Task: estimate the PBE+D3(BJ) result for the SnMgO2 (0 1 0) surface (space group No. 11) (7.0 Å thick film).
Answer: ionization energy 4.58 eV